| crystal | case | theory | remark | vertical level above valence band of Al0.25Ga0.75N (charge 0 to -1) [eV] | relaxation energy after the vertical transition (charge 0 to -1) [eV] | vertical level above valence band of Al0.25Ga0.75N (charge -1 to 0) [eV] | relaxation energy after the vertical transition (charge -1 to 0) [eV] | mass-weighted displacement ΔQ between the charge states (0/-1) [amu^½ Å] |
|---|---|---|---|---|---|---|---|---|
| V_Ga near the interface of Si₃N₄ on polar Al₀.₂₅Ga₀.₇₅N surfaces | distance into Al₀.₂₅Ga₀.₇₅N from interface 1 of 0.7 Å, interface 1 being the metal-polar (0001) face of Al₀.₂₅Ga₀.₇₅N against Si₃N₄, neighbours 4 N | HSE06 | one site in one model; a metastable level; this method missed its lab check | 2.32 | 0.65 | 1.12 | 0.55 | 1.9 |